r2SCAN+U predicts that Sr2CoTaO6 [Fm-3m] has a one-dimensional r.m.s. amplitude of vibration of strontium atoms at 298 K of 0.077 angstrom, a one-dimensional r.m.s. amplitude of vibration of cobalt atoms at 298 K of 0.048 angstrom, a one-dimensional r.m.s. amplitude of vibration of tantalum atoms at 298 K of 0.049 angstrom and a one-dimensional r.m.s. amplitude of vibration of oxygen atoms at 298 K of 0.084 angstrom. DFT-r2SCAN predicts that α-Na2S2 has a one-dimensional r.m.s. amplitude of vibration of sodium atoms at 298 K of 0.140 angstrom and a one-dimensional r.m.s. amplitude of vibration of sulfur atoms at 298 K of 0.129 angstrom. DFT-r2SCAN predicts that Cs2Al2O(AsO4)2 [P-1, no. 2] has a one-dimensional r.m.s. amplitude of vibration of cesium atoms at 298 K of 0.152 angstrom, a one-dimensional r.m.s. amplitude of vibration of aluminum atoms at 298 K of 0.102 angstrom, a one-dimensional r.m.s. amplitude of vibration of arsenic atoms at 298 K of 0.100 angstrom and a one-dimensional r.m.s. amplitude of vibration of oxygen atoms at 298 K of 0.140 angstrom. DFT-r2SCAN predicts that Sc2Fe3Si [P63/mmc, no. 194] has a one-dimensional r.m.s. amplitude of vibration of scandium atoms at 298 K of 0.071 angstrom, a one-dimensional r.m.s. amplitude of vibration of iron atoms at 298 K of 0.064 angstrom and a one-dimensional r.m.s. amplitude of vibration of silicon atoms at 298 K of 0.070 angstrom.